formula; symmetry; case; functional; result
MoCr3Si4; R3; -; MACE-MPA-0 (machine-learned potential); "elastic constant C44 111.4 GPa; Poisson's ratio (Hill average) 0.260; longitudinal speed of sound in a polycrystal 7.524 km/s; transverse speed of sound in a polycrystal 4.284 km/s; elastic Debye temperature 599.6 K"
Ta5TiC6; C2/m; +3% equibiaxial strain in (001), other strain components zero; r²SCAN; "density of states within about 0.4 eV of the Fermi level 0.325 states/eV per atom; energy relative to the unstrained cell 44.65 meV/atom; mean in-plane stress, positive in tension 20.49 GPa"